Computed values

orthorhombic Ru₇Ti (#35) | r2SCAN | resistivity at 300 K: 28.3 μΩ cm
HfTa3C2N2 (P3m1) | PBEsol | resistivity at 300 K: 44.6 μΩ cm
hexagonal Zr₅C₂N₃ (#187) | PBEsol | resistivity at 300 K: 64.0 μΩ cm
orthorhombic IrVZr (#74) | r2SCAN | resistivity at 300 K: 29.9 μΩ cm
cubic InPdScMg (#216) | PBEsol | resistivity at 300 K: 26.7 μΩ cm
AgRh2Si (P4/mmm) | PBEsol | resistivity at 300 K: 8.5 μΩ cm
monoclinic Al₂Cu₂Pt (#8) | r2SCAN | resistivity at 300 K: 10.8 μΩ cm
Zr2AlN (R-3m), on the lattice of Ti2AlN | PBEsol | resistivity at 300 K: 20.7 μΩ cm